| Compound | Space group | System | Method | Result |
|---|---|---|---|---|
| Co4Pd | R-3m | (11-20) facet, 7.6 Å thin film | MEAM (force field) | surface energy per unit area 2.1 J/m² |
| InPd2S3 | P-3m1 | In-site Sn (SnIn), 1 out of 6 | GGA-PBEsol | density of states within about 0.4 eV of the Fermi energy 0.432 states/eV per atom |